Simulation summary

FePt₂ (space group I4₁/amd, tetragonal), (001)-oriented surface, film 17.2 angstroms in thickness by HISS (remark: doubtful: it includes the strain energy of another functional's geometry) => surface energy 2.1 J/m²
Nb2Sn2Te5SSe2 (space group Cm) by rVV10 => formation energy -0.3 eV per atom
O₇TaY₃ (space group C222₁, orthorhombic) by PBEsol => shear modulus (Hill average) 84.28 GPa, Young's modulus (Hill average) 212.1 GPa, Poisson's ratio (Hill average) 0.258, longitudinal speed of sound in a polycrystal 6.334 km/s, transverse speed of sound in a polycrystal 3.615 km/s, elastic Debye temperature 507.4 K
AlAu₆Pd₂ (space group C2/m, monoclinic), (100)-oriented surface, film 21.1 angstroms in thickness by HISS => density of states within about 0.2 eV of the Fermi level 0.239 states/eV per atom
Cs₂K₂NiO₄ (space group Cm, monoclinic) by LDA => density of states within about 0.4 eV of the Fermi level 0.646 states/eV per atom, spin polarisation near the Fermi level -81.03 %, largest spin moment on one atom 0.862 μB
Ge₂Si₇Sn₃ (space group P3m1, trigonal), Si-site Al (site 7 of 7), 1/21 substitution by SevenNet-0 (machine-learned potential) => substitution energy 0.0 eV
Ga3AlN2P2 (space group R3m) by PET-OMAD-S (machine-learned potential) => volume 15 Å³ per atom
Al₅As₂InSb₄ (space group P3m1, trigonal), Al-site Si (site 3 of 5), 1/20 substitution by r²SCAN+D3(BJ) (remark: doubtful: the moment doesn't fit the electron count, so bands are partly filled on this k-mesh) => net spin moment of the cell 0.745 μB, largest spin moment on one atom 0.138 μB